Formula & Symmetry & System & Method & Remark & Nuclear quadrupole coupling constant (NQCC) of gallium-69 [MHz] \\
\hline
wurtzite gallium nitride & P63mc & Ga on the N site, charge +3, spin 1/2, about Cs symmetry, nucleus: Ga with 4 N at 1.92 to 1.96 Å, 4.63 Å from the atom with the most spin, mean of 2 alike & r2SCAN on HSE06 geometries & this charge is never the stable one; the sign means little, as η is near 1 & 12.4 \\